Within RPBE, Ru substituting for Ti at the (011) twin boundary in C54 TiSi2 (0.88 solute atoms per nm², with a the shortest axis and c the longest) (remark: not checked against measurements; the solute's site lies off the boundary plane) is found to have a segregation energy from the same sort of site in bulk TiSi₂ (negative if bound) at the most stable site of 0.09 eV.